{"formula": "near-interfacial V_O defect with one H atom added, a-La2O3 on a-SiO2", "case": "0.3 Å into the amorphous SiO2 from interface 1", "xc": "hybrid DFT (HSE06)", "remark": "one site in one model; this method missed its lab check", "one third of the trace of the 139La hyperfine tensor A, atom with the most spin, charge state 0 [MHz]": 560.0}